Computed values

* NaAuF4 (P4/mbm, tetragonal), element: Na: PBEsol, harmonic root-mean-square displacement of Na along one axis at 298 K by PBEsol 0.158 Å